According to DD-RSH-CAM, Co on Ge's site in α-quartz GeO2 (P3121) (remark: this charge state isn't settled) has a closest cobalt–oxygen distance, charge state -1 of 1.82 Å, a Co displacement from the ideal lattice site, charge state -1 of 0.06 Å, a closest cobalt–oxygen distance, charge state -2 of 1.93 Å and a Co displacement from the ideal lattice site, charge state -2 of 0.13 Å.